RuSiSe [P2_1/c] | r2SCAN meta-GGA | total magnetic moment per atom 0.00 μ_B/atom
Nd(NO3)(OH)2 [P-1] | r²SCAN+rVV10 (remark: 4f moments left out) | total magnetic moment per atom 0.00 μ_B/atom
ScHf5N5 [C2/m] | r2SCAN meta-GGA | total magnetic moment per atom 0.00 μ_B/atom
Co5Si9P [P-1] | r2SCAN meta-GGA | total magnetic moment per atom 0.00 μ_B/atom
K22CaCu8O16 [C2] | r²SCAN+U | total magnetic moment per atom 0.00 μ_B/atom
Ti6PtPb [F4_132] | r2SCAN meta-GGA | total magnetic moment per atom 0.00 μ_B/atom
CsVW2N6 [I41/a] | r2SCAN meta-GGA | total magnetic moment per atom 0.00 μ_B/atom
Cu2ZnGeTeS3 [Cm] | r2SCAN meta-GGA | total magnetic moment per atom 0.00 μ_B/atom
Al4B9 [R-3m] | r2SCAN meta-GGA | total magnetic moment per atom 0.00 μ_B/atom
ScZrNb3C3N2 [R3m] | r2SCAN meta-GGA | total magnetic moment per atom 0.00 μ_B/atom
Li2SrS2 [Pnma] | HSE06+D3 | total magnetic moment per atom 0.00 μ_B/atom
Mg3Ni20B6 [Fm-3m] | r2SCAN meta-GGA | total magnetic moment per atom 0.00 μ_B/atom
GST124 (GeSb2Te4) [C2/m] | r²SCAN+rVV10 | total magnetic moment per atom 0.00 μ_B/atom
Ba3LaO4 [C2/m] | r2SCAN meta-GGA | total magnetic moment per atom 0.00 μ_B/atom
OsPtBeSi [P21] | r2SCAN meta-GGA | total magnetic moment per atom 0.00 μ_B/atom
CaLuCuZn3As4 [P3m1] | r2SCAN meta-GGA | total magnetic moment per atom 0.00 μ_B/atom
La2BeAl2O7 [P-42_1m] | HSE06 hybrid DFT | total magnetic moment per atom 0.00 μ_B/atom
Sc3FeCo8Al4 [I4/mmm] | DFT (PBEsol) | total magnetic moment per atom 0.31 μ_B/atom
metaboric acid (HBO2) [Pna2_1] | r2SCAN meta-GGA | total magnetic moment per atom 0.00 μ_B/atom
CuRhRuO4 [Imma] | r2SCAN meta-GGA | total magnetic moment per atom 0.29 μ_B/atom
Li4LuSc3C2O4 [C2/m] | r2SCAN meta-GGA | total magnetic moment per atom 0.00 μ_B/atom
Zn2Sn5As8 [P-42m] | r²SCAN+rVV10 | total magnetic moment per atom 0.00 μ_B/atom
Cd2Zn3InGa4As5S5 [Pmm2] | r2SCAN meta-GGA | total magnetic moment per atom 0.00 μ_B/atom
TiTaO4 [Pc] | r²SCAN+U (remark: the magnetic order is undecided) | total magnetic moment per atom 0.17 μ_B/atom